Computed values

Compound, Space group, System, Method, Remark, Result
amorphous ternary oxide containing indium and gallium in a mole ratio of 1 to 5, -, "O atom (bonded to 1 In and 2 Ga at 1.82 to 2.13 Å) (the 2nd highest in coupling of 3 such), defect-free, melt-quenched sample 8", r2SCAN with semicore states, such values missed their lab check; a learned potential made the glass, oxygen-17 quadrupolar coupling C_Q 4.94 MHz
amorphous ternary oxide containing indium and zinc in a mole ratio of 1 to 5, -, "Zn atom (bonded to 4 O at 1.94 to 2.00 Å) (the lower in coupling of 2 such), defect-free, melt-quenched sample 3", r2SCAN with semicore states, such values missed their lab check; a learned potential made the glass, ⁶⁷Zn NMR quadrupolar coupling parameter C_Q -11.4 MHz
upward diffusion of subsurface nitrogen at the Al/Ni-terminated (110) facet of NiAl, -, "N coverage 5.7 atoms/nm² (4 per cell), most weakly bound atom moving from its most stable subsurface site (depth ≤ 2.15 Å) to its most stable surface site, the rest staying adsorbed", RPBE on rescaled rev-vdW-DF2 geometries, not checked against measurements, "effective barrier for the overall process, ZPE not included 0.98 eV"
wurtzite AlN, P63mc, "Ge on Al's site next to Ti on Al's site, charge -1, spin 1/2, about Cs symmetry, nucleus: Ti with 4 N at 1.88 to 2.20 Å and 1 Ge at 2.62 Å, part of the defect and with the most spin", PBEsol on HSE06 geometries, "transition-metal guests' couplings missed their lab check; the orbital term is left out, and may be large", ⁴⁷Ti anisotropic hyperfine coupling b (A∥ = a + 2b) 11.5 MHz
amorphous ternary oxide containing indium and zinc in a mole ratio of 5 to 1, -, "O atom (bonded to 3 In and 1 Zn; 3.17 Å from the defect) at interstitial H (charge -1; as H on metal; nearest metals In at 1.9 Å, In at 1.9 Å, In at 3.2 Å, In at 3.2 Å and In at 3.5 Å)", r2SCAN, such values missed their lab check; a learned potential made the glass; usually not the lowest form at this charge; includes a lasting rearrangement of the glass, oxygen-17 quadrupolar coupling C_Q -1.62 MHz; electric-field-gradient (EFG) asymmetry η 0.84
α-Ga2O3 (R-3c) with Ge on 6.25% of the Ga sites (2.6×10²¹ cm⁻³), -, "periodic array of neutral dopants, at the undoped r2SCAN lattice, no spin-orbit coupling", HSE06 on r2SCAN geometries, this method missed its lab check, optical effective mass of the undoped host in the rigid-band approximation at the same electron concentration 0.513 m0; bare plasma frequency ωp of the pristine host under rigid-band n-type doping to the same carrier density 2.64 eV
reaction Ru(C2H5)Cp(CO)2* → Ru(C2H5)(CO)2* + (Cp)* on Ru(10-15) precovered with 8.9 O per nm², -, lateral cell area: 1.69 nm², harmonic transition-state theory on r2SCAN+rVV10//rev-vdW-DF2, "the same calculation in rev-vdW-DF2 missed its lab check on clean surfaces' barriers; the layer has a lower arrangement that the search missed; the layer rearranges into a higher form than its reference, and a lower one may exist; the search may have missed a lower arrangement of the layer; DFT didn't follow the whole path; may be too fast, as any rise to the separated fragments isn't counted", "log₁₀ of the reaction probability per gas-surface collision at 300 °C, without blocking by the layer -1.8"
hexagonal La2O3, -, "nitrogen-for-oxygen substitution (N_O), total magnetic moment 0 μB for q = +7 and 1 μB for q = +6, metastable configuration at q = +6", HISS, it has rearranged away from the named sites; one charge is never the lowest (negative U); an unsure charge correction; such values missed their lab check, "energy released on relaxing charge state +7 from the equilibrium geometry of charge state +6 to its own 1.24 eV; Huang–Rhys factor on the q = +7 potential energy surface, starting from the q = +6 structure 63; effective mode energy in charge state +7, one-dimensional +7/+6 configuration coordinate 16 meV; energy released on relaxing charge state +6 from the equilibrium geometry of charge state +7 to its own 1.24 eV; Huang–Rhys factor on the q = +6 potential energy surface, starting from the q = +7 structure 64; effective mode energy in charge state +6, one-dimensional +7/+6 configuration coordinate 16 meV"
rutile TiO2, P42/mnm, "vacancy of Ti, net spin 2 μB at charge 0 and 1 μB at charge -1", r2SCAN, "one charge is never the lowest (negative U); one vibration describes it poorly; depends on the cell's size; the host also self-traps holes; from an extrapolated curve; such barriers missed their lab check, and real ones can be far lower", "classical thermal barrier for hole capture from the 1D configuration-coordinate model, starting charge state -1 0.10 eV; nonradiative hole capture barrier in the Marcus approximation, charge state -1 before capture 0.08 eV"
clean Ir(111) surface, -, "band of the Si-Cl stretch of Cl bonded to Ir and Si (mixed with the bend of IrH bonded to 9 Ir and Si; symmetric Ir-Si stretch of SiH bonded to Cl and two Ir; the lower in wavenumber of 2 such; one mode per cell) at the reacting site before the step SiH2Cl* → SiH2* + Cl* (earlier: SiH2Cl2 dissociates at its bond to Cl), A_cell = 1.0 nm²", r2SCAN+rVV10, "one H had left the Si atom beforehand, which the equation doesn't show", average bond length for the stretching mode 2.135 Å; longitudinal Cartesian force constant between the bonded atoms 8.8 eV/Å²; relative contribution of the named vibration to the band 27 %
cubic ordered In0.25Al0.75P, P-43m, "tin-for-phosphorus substitution (Sn_P), alloy with ordered site occupancies", r2SCAN with HSE06 band edges, a charge may not be stable; the host's gap may be too narrow; this method missed its lab check, (2+/+) CTL above the VBM 0.23 eV; (2+/+) CTL below the CBM 2.17 eV
regular Ge-Ge bond with an added H atom near the nitrided GeO2/Ge(001) interface, -, 1.1 Å from interface 2 on the Ge side, HISS, one site in one model; the passivant doesn't stay bonded at the defect; not checked against measurements, "ΔE_rxn for passivation (ref. molecular H2, EF at Ge midgap, neg. = exothermic) 0.09 eV"